At the DD-r2SCAN level, the Mg<sub>Si</sub>–N<sub>C</sub> pair in 4H-SiC (lowest-energy configuration for each charge state) (remark: not checked against measurements) shows a lowest principal value of the force dipole tensor at defect charge q = +1, Fermi level at the top of the valence band (positive when it dilates the crystal) of -0.6 eV, a median eigenvalue of P<sub>ij</sub> for q = +1 and E<sub>F</sub> = E<sub>v</sub> (positive = lattice expansion) of 5.4 eV and a maximum eigenvalue of the elastic dipole tensor P<sub>ij</sub> for q = +1 and E<sub>F</sub> = E<sub>VBM</sub> (positive = expansive) of 13.9 eV.